First-principles data

missing O atom with 2 H atoms added, near the boundary of amorphous Al₂O₃ on amorphous InGaZnO₄, distance from interface 1 into the amorphous InGaZnO₄: 0.2 Å | DFT-r2SCAN (remark: one site in one model; the glass itself may hold the carrier; the passivant doesn't stay bonded at the defect; an unsure charge correction; its depth differs with its charge; the same calculation in HSE06 missed its lab check) | transition level above valence band of amorphous InGaZnO4 (+4/+2) 1.46 eV